DFT results

clean (-111)-oriented monoclinic HfO2 surface, surface Hf atom (bonded to 6 O, and to Cl of the adsorbate; 1.3 Å below the adsorbate-free surface's top heavy atom; one of 4 alike) beside reacted GeCl4 (split into Cl3Ge (on Hf and O) and Cl (on Hf)), surface concentration Γ = 0.76 nm⁻² by PBEsol ΔSCF on r2SCAN+rVV10 geometries (remark: its lab check passed, but had no case like this; its calibration, in a metal, may not carry over; other products may be lower; less sure for a transition metal in a compound) -> binding energy Eb of the hafnium 4f7/2 level with respect to the vacuum level of the surface without adsorbates (calibrated to one measured line) 21.34 eV